HSE06 run on orthorhombic HgZn2WN4 (No. 31) finished: calculated lowest direct bandgap = 2.76 eV
HSE06 run on tetragonal CsBa2BrCl4 (No. 140) finished: calculated lowest direct bandgap = 6.08 eV